PdAuAl₄ [P4/mmm], (101)-oriented surface, 13.7 Å thick layer
functional: TM
electron work function: 4.4 eV

RhPt2Pd8 [C2/m], (001) surface, 11.8 Å film
functional: HSE06 hybrid DFT
electron work function: 4.9 eV

W₂Al₅ [P4/mbm], (100)-oriented surface, 13.7 Å thick layer
functional: r2SCAN meta-GGA
electron work function: 4.6 eV

Pd₄NiIn₅ [P4/mmm], (110)-oriented surface, 6.8 Å thick layer
functional: r2SCAN meta-GGA
electron work function: 4.5 eV

Au2GaSb [I-42d], (110) surface, 9.6 Å film
functional: DFT (PBEsol)
remark: doubtful: the cell's symmetry or starting geometry may have kept it from a lower structure
electron work function: 4.7 eV

RuCo₂Cu [I4̄m2], (100)-oriented surface, 3.5 Å thick layer
functional: rMS-RPBEl
electron work function: 4.5 eV

MgScNi [Cmcm], (001)-oriented surface, 3.8 Å thick layer
functional: DFT (PBEsol)
electron work function: 3.6 eV

BaCuO₂ [P3₁21], (101̄0)-oriented surface, 16.3 Å thick layer
functional: OFR2
electron work function: 3.7 eV

VMo₂ [C2/m], (001)-oriented surface, 17.4 Å thick layer
functional: r2SCAN meta-GGA
electron work function: 4.6 eV

Y3Pd [Pnma], (100) surface, 10.4 Å film
functional: mBEEF
electron work function: 2.7 eV

Mn₃Co₇ [P4/mmm], (101)-oriented surface, 9.6 Å thick layer
functional: DFT (PBEsol)
remark: not the ground state; doubtful
electron work function: 4.4 eV

Ba₂PtSi [Amm2], (010)-oriented surface, 7.5 Å thick layer
functional: SG4
electron work function: 2.9 eV

Sr₅Sn₂, slab model of the (001) surface, ~8 Å thick, outermost Sn replaced by In
functional: r2SCAN meta-GGA
electron work function: 2.9 eV

ordered Ta₀.₅Nb₀.₅W [Fm3̄m], (110)-oriented surface, 6.8 Å thick layer
functional: r2SCAN meta-GGA
electron work function: 4.8 eV

NaReF₆ [Fm3̄m], (001)-oriented surface, 8.4 Å thick layer
functional: r2SCAN meta-GGA
electron work function: 6.3 eV

PdTe₅ [P2/m], (100)-oriented surface, 20.3 Å thick layer
functional: HSE06 hybrid DFT
electron work function: 5.0 eV

Ti₂PdSi₂ [P4/mbm], (100)-oriented surface, 9.3 Å thick layer
functional: optB86b-vdW
electron work function: 3.9 eV

ScCoC2 [P4/nmm], (100) surface, 15.0 Å film
functional: HISS
electron work function: 3.7 eV

V₃SiC [Pnma], (001)-oriented surface, 11.1 Å thick layer
functional: r2SCAN meta-GGA
remark: doubtful: the k-mesh, or the interpolation on it, may be too coarse
electron work function: 4.3 eV

PtB, slab model of the (100) surface, ~8 Å thick, outermost Pt replaced by Pd
functional: HSE06 hybrid DFT
electron work function: 4.6 eV

Ir₂RhAl₈, slab model of the (001) surface, ~11 Å thick, indexed on the ordered crystal's axes
functional: SG4
electron work function: 4.6 eV

MgYGe [I4/mmm], (001)-oriented surface, 15.1 Å thick layer
functional: WC
electron work function: 3.0 eV

Ba₂Y₂Ge₂O [I4/mmm], (100)-oriented surface, 11.6 Å thick layer
functional: DFT (PBEsol)
electron work function: 2.8 eV

Ag2RuBr6 [R-3], sheet, 1 layer
functional: BEEF-vdW
electron work function: 6.5 eV

Ta₆WMo₅ [Immm], (001)-oriented surface, 20.3 Å thick layer
functional: DFT (PBEsol)
electron work function: 4.7 eV

Mg₂Ag₃In [P3̄m1], (112̄0)-oriented surface, 4.7 Å thick layer
functional: DFT-LDA
electron work function: 4.3 eV

Ag9Cu [P4/m], (101) surface, 13.5 Å film
functional: v2-sregTM
electron work function: 4.2 eV

La₂Pd₆Sn [P3̄m1], (101̄1)-oriented surface, 3.9 Å thick layer
functional: HSE06 hybrid DFT
electron work function: 3.0 eV

Sr₂AuAl [R3m], (112̄0)-oriented surface, 9.0 Å thick layer
functional: HSE06 hybrid DFT
electron work function: 2.9 eV

BaAuNiSn₂ [P4/nmm], (100)-oriented surface, 4.7 Å thick layer
functional: DFT-LDA
electron work function: 3.1 eV

LaRhGa [P4/nmm], (100)-oriented surface, 6.4 Å thick layer
functional: WC
electron work function: 2.8 eV

YRhIn [P-62m], (10-10) surface, 6.4 Å film
functional: r2SCAN meta-GGA
electron work function: 3.2 eV